Formula  Space group  Case  experimental value  Method  Result
LaOBiTe2  P4/nmm  -  -  HSE  calculated E_g^dir 1.082 eV
Y2O3  R-3c  -  Y2O3 (Ia-3): band gap = 5.6 eV (approximate)  mBJ  calculated bandgap 6.14 eV
Ni2Al5  C2/m  -  -  LDA  calculated bandgap 0.00 eV
C14 CaMg2(10-10) surface  -  16.1 Å film  -  GGA-PBEsol  mean NN distance 3.213 angstrom; geometric slab thickness excluding atomic radii 14.52 angstrom; minimum nearest-neighbour distance 3.035 angstrom
CoPt2Cu  Pmmm  neutral Pt vacancy, 32-atom cell, from the pure elements  -  MACE-MPA-0 (machine-learned potential)  E_form 1.75 eV
rhombohedral Sb(0001) surface  R-3m  11.0 Å film  -  LDA  γ_surf 0.32 J/m2
SnGe  R-3m  (0001) surface, 7.2 Å film, hydrogen-capped  -  LDA  VBM depth below vacuum 4.67 eV
GaAl2Sb3  -  thin film exposing the (11-20) face, about 9 Å thick ({110} on the underlying cubic axes), with P for the outermost Sb  -  PBE+D3(BJ)  calculated E_g^dir 0.674 eV
Zr2VSe6  -  sheet  -  GGA-PBE  N(E) within ~0.4 eV of E_F 0.447 states/eV per atom; spin polarisation near the Fermi level 72.34 %; largest local magnetic moment (spin contribution) 1.172 Bohr magnetons
ordered Cs0.5K0.5B3H3  F-43m  -  -  PET-OMat-S (machine-learned potential)  bulk modulus 7 GPa
ε-InSe  P-6m2  sheet, 1 layer  -  vdW-DF2  VBM depth below vacuum 6.15 eV
Li4C2S5O  P1  -  -  GGA-PBE  atomic volume 19.1 Å³/atom